When platinum at the iridium position in Ca$_{2}$La$_{2}$Ir [P2/m, monoclinic] (1 in 6) is calculated with optB88-vdW (remark: doubtful: it includes the strain energy of another functional's geometry), the substitution energy is -0.7 eV.

When a (110)-oriented film of Nb$_{5}$Pd$_{4}$As$_{4}$ (about 7 Å thick, with Pt for the outermost Pd) is calculated with r²SCAN, the work function is 4.5 eV.

We ran WC on the Mg$_{6}$PtAg$_{2}$ (10$\bar{1}$1) surface [P$\bar{3}$m1, trigonal] (3.7 Å film) and found that its work function is 2.8 eV.

We ran MS-B86bl on GaSi$_{3}$Sn$_{4}$Bi$_{4}$ [Cm, monoclinic] and found that its density of states within about 0.4 eV of the Fermi level is 0.502 states/eV per atom.

We ran PET-OMat-S (machine-learned potential) on Sr$_{4}$MnRe$_{3}$Si$_{4}$ [I$\bar{4}$2m, tetragonal] (remark: not the ground state) and found that its volume is 24 Å³/atom.

We ran GGA-PBEsol on arsenic at the phosphorus position in K$_{3}$CaHP$_{2}$O$_{8}$ [C2/m, monoclinic] (1 in 8) (remark: doubtful: the cell isn't fully relaxed) and found that its calculated widest gap near the Fermi level is 4.757 eV and its calculated gap between filled and empty levels is 4.757 eV.

When the CrRu$_{2}$ (100) surface [C2/m, monoclinic] (9.3 Å film) is calculated with HSE, the density of states within about 0.2 eV of the Fermi level is 0.756 states/eV per atom.

We ran HSE on ordered Ga$_{0.4}$Al$_{0.6}$As$_{0.4}$Sb$_{0.6}$ [R3m, rhombohedral] and found that its calculated widest gap near the Fermi level is 0.473 eV and its calculated gap between filled and empty levels is 0.473 eV.

We ran MACE-MPA-0 (machine-learned potential) on Cd substituting for Sb (site 2 of 2) in CaRhSb2 [R3m] (1 in 16) and found that its substitution energy is 0.6 eV.

We ran r²SCAN on CaCu4As2 [P42/mnm] and found that its density of states within about 0.4 eV of the Fermi level is 0.202 states/eV per atom.

We ran r²SCAN on a neutral ruthenium-on-tantalum antisite in TiTaRu$_{6}$ [P4/mmm, tetragonal] (32-atom cell) and found that its density of states within about 0.4 eV of the Fermi level is 1.081 states/eV per atom.

When In substituting for Cd in Cd2SnBr6 [C2/m] (1 in 8) is calculated with DFT-LDA, the calculated widest gap near the Fermi level is 1.028 eV and the calculated gap between filled and empty levels is 0.115 eV.